Calculated properties

Q: What does DD-PBE0 on HSE06 geometries give for a pair made of an O-on-As substitution and a Sn-on-Ga substitution in gallium monoarsenide (charge +1, spin 1/2, about C3v symmetry, nucleus: Sn with 3 As at 2.61 Å and 1 O at 2.97 Å, part of the defect and with the most spin) (remark: this charge is never the stable one)?
A: The net spin within the atom's Voronoi cell is 0.352 electrons.

Q: What does r²SCAN on HSE06 geometries give for P on C's site next to Sc on Si's site in 4H-SiC in P63mc (4H polytype, charge +1, spin 1/2, on the quasi-cubic site of C and the quasi-cubic site of Si, about Cs symmetry, nucleus: Si with 4 C at 1.87 to 1.89 Å, 4.48 Å from the atom with the most spin, mean of 2 alike)?
A: The net spin within the atom's Voronoi cell is 0.011 electrons.